First-principles data

When a ScCoP(100) slab (space group Pnma, orthorhombic) (outermost layer Sc, subsurface Co) is calculated with DFT-r2SCAN, the direction-averaged surface stress (tensile positive) is 0.6 N/m.
We ran r2SCAN+rVV10 with HSE06 band edges on O on the I site (OI) in Ba3S4I2 (space group C2/c, monoclinic) (remark: further charges may be stable) and found that its trap level Et − Ev (0/-) is 0.83 eV and its trap depth Ec − Et (0/-) is 2.42 eV.
When Co on the In site (CoIn) in BiInS3 (space group P21/m, monoclinic) is calculated with DFT-HSE06, the trap level Et − Ev (2+/-) is 0.48 eV and the trap depth Ec − Et (2+/-) is 1.49 eV.
When Ga on Zn's site in CuZnGaSe3 (space group Cm) is calculated with DFT-HSE06, the trap level Et − Ev (+/0) is 1.18 eV and the trap depth Ec − Et (+/0) is 0.01 eV.
We ran r2SCAN+rVV10 on the neutral Ga vacancy (VGa) in ordered GaSb0.5As0.5 (space group I-42d, tetragonal) (in the gallium-rich limit) and found that its energy of formation with atoms fixed at their unrelaxed positions is 3.24 eV.
When Pb vacancy (V_Pb) diffusion in altaite (lead monotelluride) (ion charge: 2, path: the easiest) is calculated with r2SCAN+rVV10 on a learned potential's paths, the migration barrier Em is 1.36 eV.
When substitutional Pt next to substitutional Sb (PtSi–SbSi) in diamond cubic elemental silicon is calculated with DFT-HSE06, the trap level Et − Ev (+/0) is 0.53 eV, the trap depth Ec − Et (+/0) is 0.61 eV, the trap level Et − Ev (0/-) is 0.96 eV and the trap depth Ec − Et (0/-) is 0.19 eV.
We ran DFT-r2SCAN on Mg on the Hf site next to Mg on the Hf site (MgHf–MgHf) in baddeleyite-type hafnium(IV) oxide (remark: Mg_Hf–Mg_Hf(-4) may not be converged) and found that its metastable trap level Et − Ev (3-/4-) is 1.09 eV.
We ran r2SCAN with HSE06 band edges on Be on the B site (BeB) in huntite-type neodymium gallium borate (atomic position 9e: 0.44, 0, 0.5) (remark: further charges may be stable; 4f levels left out) and found that its trap level Et − Ev (0/-) is 1.38 eV and its trap depth Ec − Et (0/-) is 5.26 eV.
When a LaMo6Se4S4(001) slab (space group P1, triclinic) (outermost layer Se, subsurface MoSeS) is calculated with DFT-r2SCAN, the work function is 5.32 eV.
We ran DFT-r2SCAN on C on B's site next to C on B's site in h-BN (space group P63/mmc) and found that its trap level Et − Ev (2+/+) is 1.51 eV, its trap level Et − Ev (+/0) is 3.24 eV and its trap level Et − Ev (0/-) is 4.66 eV.
We ran r2SCAN+rVV10 with HSE06 band edges on a native Ba interstitial (Ba_i) in BaTb2S4 (space group Pnma, orthorhombic) (remark: further charges may be stable; 4f levels left out) and found that its trap level Et − Ev (2+/+) is 2.45 eV, its trap depth Ec − Et (2+/+) is 0.13 eV, its trap level Et − Ev (+/0) is 2.55 eV and its trap depth Ec − Et (+/0) is 0.03 eV.